[DFT (r2SCAN)] GdRhTe in F-43m, #216: NN Gd–Rh separation = 2.83 Å, NN Rh–Te separation = 2.83 Å
[DFT (r2SCAN)] La2Rh3As in R-3m, #166: NN Rh–As separation = 2.60 Å, NN La–Rh separation = 2.99 Å
[r2SCAN+rVV10] Ba2OClF in P3m1, #156: NN Ba–O separation = 2.44 Å, NN Ba–F separation = 2.56 Å, NN Ba–Cl separation = 3.25 Å
[r2SCAN+rVV10] NdYNBr3 in C2/m: NN Y–N separation = 2.22 Å, NN Nd–N separation = 2.40 Å, NN Y–Br separation = 2.91 Å, NN Nd–Br separation = 3.00 Å